Computed values

According to vdW-DF-C09, V substituting for W in WMoO6 [P4mm] (1 in 4) (remark: doubtful: the cell's symmetry or starting geometry may have kept it from a lower structure) has a theoretical gap between filled and empty levels of 0.000 eV.

According to r²SCAN, an antimony atom occupying a selenium lattice site (Sb_Se) in ordered SnS₁.₅Se₀.₅ [P3m1] (1 in 4) has a theoretical gap between filled and empty levels of 0.000 eV.

At the rSCAN level, a bismuth atom occupying a palladium lattice site (Bi_Pd) in Ag₂PdO₂ [C2/m] (1 in 7) shows a theoretical gap between filled and empty levels of 0.000 eV.

According to r²SCAN+D3(BJ)-ATM, a sulfur atom occupying a nitrogen lattice site (S_N) (site 2 of 2) in Ga₂NAs [P3m1] (1 in 8) has a theoretical gap between filled and empty levels of 0.000 eV.